Computed values

According to r²SCAN, a Cr1 Ni2 S4(110) slab (Imma) has a surface energy of 0.68 J/m².

At the r²SCAN level, a Be1 Na2 O4 Si1(100) slab (I-4) shows a surface energy of 0.80 J/m².

According to r²SCAN, a Mn2 Si2 Y1(001) slab (I4/mmm) has a surface energy of 1.91 J/m².

At the r²SCAN level, a Co1 In2 Rh1(111) slab (Fm-3m) shows a surface energy of 1.23 J/m².

At the r²SCAN+rVV10 level, a Ba1 Bi2 Cd1 In1(0001) slab (P63/mmc) shows a surface energy of 0.52 J/m².

According to r²SCAN+rVV10, a Co4 Pd1(231) slab (I4/m) has a surface energy of 2.51 J/m².

At the r²SCAN+rVV10 level, the (101) surface of AgSbSe (P-1) (remark: perhaps lowered by a distortion) shows a surface energy of 0.45 J/m².

According to r²SCAN, a Mg1 O4 Zn3(010) slab (Cm) has a surface energy of 1.26 J/m².